## SiO2 (amorphous, surface OH: 4.1 nm⁻²), gain peak (mostly the O-H stretch of weakly hydrogen-bonded OH bonded to Hf and Si) in the infrared difference spectrum (after less before, reacting groups only, field normal to the surface, 20 cm-1 line width) of the step O-H* + O-Hf(OMe)3* → (O)2Hf(OMe)2* + MeOH (earlier: Hf(OMe)4 monomer binds at O-H and loses OMe as MeOH), 1.5 nm² surface cell
r2SCAN+rVV10 results
remark: not checked against measurements; one small patch, and a learned potential made the glass; the product may have lower forms
infrared intensity gained (per cell, as that of one line of the same height): 23 km/mol

## H-terminated Si(100)-(2×1) (one H per dimer atom), gain peak (mostly the Si-H stretch of SiH bonded to three Si) in the infrared difference spectrum (after less before, reacting groups only, field normal to the surface, 20 cm-1 line width) of the step Si-H* + Hf(OMe)4 → Si-Hf(OMe)3* + MeOH, 1.2 nm² surface cell
r2SCAN+rVV10 results
remark: not checked against measurements; the product may have lower forms
infrared intensity gained (per cell, as that of one line of the same height): 41 km/mol